First-principles data

Cs35Au36(10-11) surface (space group P-6m2) by r²SCAN → specific surface energy 0.28 J m⁻²
Be19N12S(0001) surface (space group P63/mmc) by r²SCAN (remark: may be polar) → specific surface energy 1.75 J m⁻²
GaGe2Sb (space group I-42d) by G0W0 from HSE06 with spin-orbit coupling → E_inv (G0W0, negative for inverted bands) 0.32 eV, energy margin of the class assignment at the G0W0 level 0.32 eV, lasting inversion energy from one-shot GW 0.32 eV
BaFeO2 (space group P3121) by r2SCAN+U → magnetic moment 0.00 μB/atom
Fe2W3O12 (space group Pc) by r2SCAN+U → formation energy per atom -2.00 eV atom⁻¹
HfRu2Te6 (space group Pnma) by r2SCAN+rVV10 → volume per atom 24.6 Å³/atom
CaY2S4 (space group I-4m2) by r2SCAN+rVV10 → calculated band gap 1.24 eV
PtSeO5 (space group P3) by r2SCAN+rVV10 (remark: the magnetic order is undecided) → magnetic moment 0.05 μB/atom
Ti3P-type Ta3Ge(110) surface by r²SCAN → specific surface energy 2.07 J m⁻²
CrCoIrPdPtZn3 (space group P-4m2) by r²SCAN → magnetic moment 0.00 μB/atom
Ca2Cu5Co4AuGe4O24 (space group P222) by r²SCAN → formation energy per atom -1.41 eV atom⁻¹
K3TmSb2 (space group Ibam), start: r²SCAN by GW (G0W0 from r2SCAN) (remark: 4f levels left out) → calculated band gap 2.15 eV
Co2V2O7 (space group Fdd2) by r2SCAN+U → maximum on-site magnetic moment 2.54 Bohr magnetons, Js 0.00 T, E(lowest non-FM order) − E(FM) -2 meV per magnetic atom
V2Sn(211) surface (space group I4/mmm) by r²SCAN → specific surface energy 1.76 J m⁻²
Th3SbAs3 (space group P-4) by HSE06 → calculated minimum direct energy gap 0.49 eV, calculated Eg^SOC 0.16 eV
ordered CrSe1.5S0.5 (space group Pm), double counting: fixed, kelvin: 600 by PBEsol+DMFT at 600 K with a fixed double counting, paramagnetic → DMFT gap in the paramagnetic phase 0.0 eV, long-time local moment from DMFT 2.70 Bohr magnetons, DMFT instantaneous local magnetic moment 3.06 Bohr magnetons
Nb2V4InSn (space group P4/mmm) by GGA-PBEsol → magnetic moment 0.00 μB/atom
Li2CuAsS4 (space group I-4) by r²SCAN → magnetic moment 0.00 μB/atom
ScMnNi4 (space group F-43m) by r²SCAN → calculated band gap 0.00 eV
Sb4As2Te3 (space group P-3m1) by HSE06 with spin-orbit coupling → Eg (HSE06+SOC) 0.00 eV, E_inv (HSE06, negative for inverted bands) -0.89 eV
YO (space group Fm-3m) by r²SCAN → magnetic moment 0.00 μB/atom
V3Fe3Sn4 (space group C2/m) by r²SCAN (remark: the magnetic order is undecided) → magnetic moment 0.00 μB/atom
Cu3P (space group P63cm), no spin by r2SCAN+rVV10 → calculated band gap 0.00 eV
LiTiMoS4 (space group Imma) by r²SCAN → magnetic moment 0.00 μB/atom
V2WO7 (space group P21) by r2SCAN+U+rVV10 → calculated minimum direct energy gap 0.33 eV
Sc2TiSnO6 (space group R-3) by r2SCAN+rVV10 → volumetric mass density 4.33 g/cm³, formation energy ΔEcp relative to the most competing phases 85 meV/atom, cohesive energy of the solid 6.57 eV atom⁻¹
TiVCrC (space group P4/nmm) by r²SCAN → bulk modulus B 177 GPa
Cr5CoGa3 (space group I4mm) by GGA-PBEsol → volumetric mass density 8.09 g/cm³, formation energy ΔEcp relative to the most competing phases 77 meV/atom, N(EF) 0.62 per eV per atom
double perovskite LiBa2ReO6 (space group Fm-3m) by r²SCAN → magnetic moment 0.00 μB/atom
La4Cu4O9 (space group Pmm2) by r2SCAN+U → formation energy per atom -2.49 eV atom⁻¹
FeAlRh2O6 (space group R3) by r2SCAN+U → calculated band gap 1.58 eV
MgNiO(BO3) (space group Pnma) by PBEsol+DMFT at 600 K → proportion of states on the magnetic ions at that gap's poorer edge 0.00 %